Computed values

Calculations on an O atom (bonded to 2 In and 1 Ga; 2.55 Å from the defect) at an O vacancy holding one H (charge -1; as H on metal; the missing O was bonded to 1 In and 2 Ga; nearest metals Ga at 1.8 Å, Ga at 2.0 Å, In at 2.4 Å, Ga at 2.8 Å and In at 3.1 Å) in amorphous oxide of In and Ga in the atomic ratio 2:1 with r2SCAN (remark: such values missed their lab check; a learned potential made the glass; it may ionize in a larger cell; metals trap two of the electrons, and in HSE06 such forms are almost never as stable as charge +1) yield a nuclear quadrupole coupling constant C_Q of ¹⁷O of 4.39 MHz and an asymmetry parameter of the nuclear quadrupole interaction of 0.53.
With HSE06 on r2SCAN geometries, we obtain for AlSb (F-43m) at a substitutional Te doping level of 5.4×10²⁰ cm⁻³ (Sb-site dopant fraction x = 3.12%) (periodic array of neutral dopants, at the undoped r2SCAN+rVV10 lattice, no spin-orbit coupling) (remark: not checked against measurements) a number of conduction-band electrons per donor of 1 and a calculated energy gap of the pure host crystal of 1.739 eV.
With TASK on r2SCAN+rVV10 geometries, we obtain for Si-doped 2H-WS2 (P63/mmc) with 2.08% of S sites substituted (7.7×10²⁰ cm⁻³) (bulk layered crystal, periodic array of neutral dopants, at the undoped r2SCAN+rVV10 lattice, no spin-orbit coupling) (remark: not checked against measurements) a conduction valley energy at k = K + 0.25(H − K) relative to the CBM in the undoped host of 0.022 eV and a doping-induced change in the energy of the conduction valley at 0.25 of the way along K→H relative to the CBM of 0.036 eV.
With HSE06 (partly with r2SCAN force constants) + T-matrix and Boltzmann transport, we obtain for Re substituting for Mg in rock-salt MgO (charge +2, 3 unpaired electrons, no free-carrier scattering, 1e20 defects/cm³) (remark: the same calculation in r2SCAN missed its lab check on dopants that give free carriers; the defect's scattering is probably a little low; leaves out scattering by the defect's spin or reorientation) an average phonon-defect scattering rate at 2 THz of 5.4 ns⁻¹, an average phonon-defect scattering rate at 3 THz of 54 ns⁻¹, an average phonon-defect scattering rate at 4 THz of 360 ns⁻¹, an average phonon-defect scattering rate at 6 THz of 140 ns⁻¹, an average phonon-defect scattering rate at 8 THz of 84 ns⁻¹ and an average phonon-defect scattering rate at 12 THz of 180 ns⁻¹.
Calculations on W(CH3)6(g) + 6 H2O(g) → W(s) + 6 CO(g) + 15 H2(g) with r2SCAN+rVV10//rev-vdW-DF2 (remark: this method missed its lab check, putting depositions too far uphill) yield a ZPE-uncorrected reaction energy (electronic energies only) of 10.92 eV, a ΔrG at 200 °C, pi = 1 bar for every gas of -0.27 eV, a ΔrG at 300 °C, pi = 1 bar for every gas of -2.00 eV and a ΔrG at 400 °C, pi = 1 bar for every gas of -3.75 eV.
Calculations on a parallel bilayer of CdI2-type ZnBr2 on GaSe in AbbA BcA stacking (sites lettered from the bottom, anions in capitals, strained to a common lattice) with r2SCAN+rVV10 (remark: not checked against measurements) yield an E_VBM − E_vac (top-side vacuum, k at 0.21 of Γ→K) of -5.968 eV, a proportion of the valence-band-edge state localised in layer 1 from the bottom of 96 %, a proportion of the valence-band-edge state localised in layer 2 from the bottom of 4 %, a conduction band minimum at M relative to the top vacuum level of -3.527 eV, a share of the CBM partial charge density in layer 1 from the bottom of 52 % and a share of the CBM partial charge density in layer 2 from the bottom of 48 %.
With ωB97M-V//r2SCAN+rVV10, we obtain for ZrCl4 adsorbed on α-cristobalite SiO2(101) with 4.9 Cl per nm² (coverage 0.61 per nm², intact) (remark: not checked against measurements) an E_ads (negative for stable adsorption) of -0.46 eV.
Calculations on Al on Ge's site next to Al on Ge's site in rutile GeO2 (P42/mnm) (charge -1, spin 1/2, about Cs symmetry) with PBEsol on HSE06 geometries yield a total aluminum spin population of -0.01 electrons, a total germanium spin population of -0.03 electrons and a total oxygen spin population of 1.03 electrons.
With r2SCAN on r2SCAN+rVV10 geometries, we obtain for a Hf atom (in C8H18HfO2; bonded to 2 O, and to 3 O of the surface) of the adsorbed product of the step O-H* + O-Hf(OtBu)3* → (O)2Hf(OtBu)2* + tBuOH (earlier: Hf(OtBu)4 binds at O-H and loses OtBu as tBuOH) on OH-terminated m-HfO2(-111) (terminal OH: 2.3 nm⁻², bridging OH: 2.3 nm⁻²) (coverage 0.76 per nm²) (remark: the product may have lower forms) a Bader charge on Hf in the ground state of 2.53 e, a Q_Bader of Hf (final state, incl. core-hole charge) of 2.66 e and a Bader electrons gained by the adsorbate upon core-hole creation (overestimates the charge transfer) of 0.52.
With ωB97X-D3(BJ), we obtain for gaseous Mn(OH)(acac) (name: (acetylacetonato)(hydroxo)manganese) a q_Hirshfeld(Mn) of 0.53 e, a Hirshfeld charge on the hydroxyl group of -0.32 e, a Hirshfeld partial charge on the acetylacetonate (acac) group of -0.21 e, a net Hirshfeld spin population at the Mn site of 4.67, a spin population (Hirshfeld) of the hydroxido ligand of 0.14 and a Hirshfeld ρs(acac) of 0.18.
With ωB97X-D3(BJ), we obtain for the transition state of the gas-phase protolysis Al(CH3CH(CH3)O)(CH3)I + HI → Al(CH3CH(CH3)O)I2 + CH4 (singlet path) a modulus of the imaginary frequency ω‡ of 788 cm^-1, a d(Al–H) of the additional bond between the reactants of 1.92 Å, an Al-H Mayer bond order (extra bond between the reactants) of 0.14 and an overall charge on the first reactant's atoms by Hirshfeld (stockholder) partitioning of -0.08 e.
Calculations on dicobalt hexacarbonyl tert-butylacetylene adsorbed on bare hexagonal La2O3(0001) (coverage 0.83 per nm², intact) with r2SCAN+rVV10 yield an adsorption-induced deformation energy of the surface of 1.49 eV, an E(adsorbate in adsorbed geometry) − E(relaxed free adsorbate) of 1.96 eV, a ΔE_int of the deformed adsorbate and slab of -5.12 eV and a nonlocal correlation contribution to the adsorption energy (dispersion) of -0.92 eV.
With r2SCAN, we obtain for the H-vacancy pair (H(i)–V(Te)) in cubic CdTe (charge +1, C2v symmetry, local vibrational mode: the 2nd highest of 3, a bend or wag of H across its bonds to Cd and Cd) a fractional contribution of the defect's hydrogen atom to the kinetic energy of the mode of 0.99 and a vibration angle of the defect's H atom from a ⟨100⟩ direction of 0 degrees.
With r2SCAN ΔSCF on r2SCAN+rVV10 geometries, we obtain for a C atom (bonded to H and 2 C, and to Ti of the surface; one of 2 alike) of intact adsorbed benzaldehyde on bare TiN (100) substrate (coverage 0.86 per nm²) (remark: not checked against measurements) a core-level C 1s binding-energy shift (relative to C bonded to H and 2 C in gaseous benzaldehyde, a mean over 2 such atoms, after adding the adsorbate-free surface's work function) of -3.84 eV, an initial-state part of the C 1s shift (relative to C bonded to H and 2 C in gaseous benzaldehyde, a mean over 2 such atoms, after adding the adsorbate-free surface's work function) of -1.25 eV and a final-state (screening) part of the C 1s shift (relative to C bonded to H and 2 C in gaseous benzaldehyde, a mean over 2 such atoms, after adding the adsorbate-free surface's work function) of -2.59 eV.
With TASK, we obtain for interstitial H near the interface of amorphous SiO2 on monolayer MoS2 (7.7 Å into the amorphous SiO2 from interface 2, bonded to 1 O at charge +1, bonded to 1 Si at charge -1) (remark: one site in one model; one charge is only metastable; the same calculation in HSE06 missed its lab check) a trap level Et(+1/0) measured from EV of the MoS2 monolayer of 2.26 eV.
With LAK on r2SCAN geometries, we obtain for a Zn atom (bonded to 3 O and 1 H; to 4 O without the defect; 1.73 Å from the defect) at an O vacancy holding one H (charge +1; as H on metal; the missing O was bonded to 1 In and 3 Zn; nearest metals Zn at 2.1 Å, Zn at 2.2 Å, Zn at 2.4 Å, In at 2.4 Å and Zn at 3.1 Å) in amorphous oxide of In and Zn in the atomic ratio 1:5 (remark: such values missed their lab check; a learned potential made the glass) a ⁶⁷Zn quadrupolar coupling constant C_Q of 14.3 MHz.